Computed values

According to PET-MAD-S 1.6 (machine-learned potential), Cs₄AuHCl₂ (P2/m) has a bulk modulus B0 of 12 GPa.
According to DFT (PBEsol), CsSbBr₆ (R3̄) has a formation energy per atom of -0.94 eV per atom.
According to PET-OMAD-S (machine-learned potential), Mg₂Ga₂PN (Imma) has a V/N of 16.3 Å³ per atom.
According to DFT (PBEsol), K₂NaSbS₂Se₂ (Fmm2) has a static εr of 9.0.